CuZr12Sn3O32 (space group I-43m) was studied in r²SCAN, where its elastic shear modulus equals 47 GPa and its elastic modulus (E) equals 131 GPa. Within r2SCAN+U+rVV10, Ni5O8 (space group R-3m) is found to have a largest local moment of 1.67 μ_B, a μ_0M_s of 0.00 T and an energy gain of the FM state over the most stable alternative spin configuration of -111 meV per magnetic atom. Within the study of adsorption in BEEF-vdW (on RPBE's structures), the (010) surface of Hf3AlO (space group Cmcm) is found to have a Bayesian error estimate σ for the adsorption energy of hydrogen (BEEF-vdW) of 0.08 eV. Within r²SCAN, the (111) surface of Y4Co3Ga16 (space group P4/mmm) (no spin) is found to have an E<sub>vac</sub> − E<sub>F</sub> of 3.77 eV. Interstitial Al (Al<sub>i</sub>) in In<sub>4</sub>GeSe<sub>4</sub> (space group Pa-3) was studied in a hydrogen-like model (on r2SCAN's band mass) (remark: a hydrogen-like estimate), where its E<sub>C</sub> − E<sub>D</sub> equals 0.01 eV. Be8Si8Sb15P (space group C2) was studied in HSEsol, where its calculated electronic band gap equals 0.85 eV. Within r2SCAN+rVV10, Hg<sub>3</sub>TeS<sub>2</sub>(021) surface (space group Cc) is found to have a specific surface energy of 0.41 J m⁻². half-Heusler ThPtSn was studied in HSE, where its calculated minimum direct band gap equals 1.24 eV, its crystal density equals 11.67 g/cm³ and its decomposition energy (negative if stable) equals -139 meV atom⁻¹. Within r2SCAN+rVV10, the (311) surface of PbTi2O6 (space group Pbcn) (against: TiO2) (remark: about 0.6 eV less on a face of like energy) is found to have a semilocal ionization energy of 7.81 eV and an electron affinity (semilocal DFT) of 5.51 eV. ScRh<sub>3</sub>Sb (space group I4mm) was studied in r²SCAN, where its calculated electronic band gap equals 0.00 eV. Within the study of adsorption in BEEF-vdW (on RPBE's structures), AuZn<sub>3</sub>(0001) surface (space group P6<sub>3</sub>/mmc) is found to have a BEEF-vdW ensemble standard deviation of the OH adsorption energy of 0.25 eV, a Bayesian error estimate σ for the adsorption energy of chlorine (BEEF-vdW) of 0.17 eV and a BEEF-vdW error estimate for the adsorption energy of Cl relative to that of OH of 0.16 eV. Within r2SCAN+rVV10, ZnInPSe(01-18) surface (space group R3m) is found to have a specific surface energy of 0.70 J m⁻².